{"compound": "Sn₈AuAgIr₂", "space_group": "No. 139", "system": "+6.75% [001]/[100] shear strain", "method": "vdW-DF-cx", "mean density of states in a window of roughly ±0.4 eV centred on E_F [states/eV per atom]": 0.444}
{"compound": "Sn₂Rh", "space_group": "No. 225", "system": "biaxially strained by -2% in the (001) plane", "method": "rev-vdW-DF2", "mean density of states in a window of roughly ±0.2 eV centred on E_F [states/eV per atom]": 0.424, "average band velocity magnitude at E_F [10⁵ m/s]": 7.620, "strain energy E_s [meV atom⁻¹]": 8.080, "⟨σ_∥⟩ (tension positive) [GPa]": -2.813}
{"compound": "Al₂NP", "space_group": "No. 8", "system": "-1% uniaxial strain parallel to [100]", "method": "DFT-r2SCAN", "distance from P to its farthest first-shell neighbor [Å]": 2.352, "mean transverse normal strain [%]": 0.220}
{"compound": "In₂Au₄SbBi", "space_group": "No. 69", "method": "DFT-HSE06", "remark": "doubtful: it relaxed to a cell whose proportions differ from the given one's by over 8%", "formation energy from the elements [eV atom⁻¹]": -0.1}
{"compound": "Ti4SeS", "space_group": "P-6m2", "method": "DFT-r2SCAN", "volume per atom [Å^3/atom]": 17}
{"compound": "Sn₃Ca₄As₅", "space_group": "No. 8", "method": "DFT-HSE06", "formation energy from the elements [eV atom⁻¹]": -0.6}
{"compound": "Ni₃V₂", "space_group": "No. 139", "method": "r²SCAN+rVV10", "mean density of states in a window of roughly ±0.2 eV centred on E_F [states/eV per atom]": 0.965}
{"compound": "Co₅Ag₂", "space_group": "No. 139", "method": "MACE-MPA-0 (machine-learned potential)", "formation energy from the elements [eV atom⁻¹]": 0.2}
{"compound": "SnGeTiO₆", "space_group": "No. 149", "method": "SOGGA11", "C33 [GPa]": 258.4, "C44 [GPa]": 94.93, "Poisson's ratio (Voigt–Reuss–Hill average)": 0.273, "isotropic aggregate V_P [km s⁻¹]": 7.339, "polycrystalline transverse sound velocity [km s⁻¹]": 4.103, "Debye temperature (elastic) [K]": 616.6}
{"compound": "AlHfNi₆", "space_group": "No. 187", "method": "rev-vdW-DF2", "formation energy from the elements [eV atom⁻¹]": -0.4}
{"compound": "PdCoGe₄", "space_group": "No. 166", "method": "DFT-r2SCAN", "mean density of states in a window of roughly ±0.2 eV centred on E_F [states/eV per atom]": 0.318}
{"compound": "Ba3AlO4F", "space_group": "I4/mcm", "method": "DFT-PBEsol", "lowest ω_opt(Γ) (< 0 if imaginary) [1/cm]": 35.74}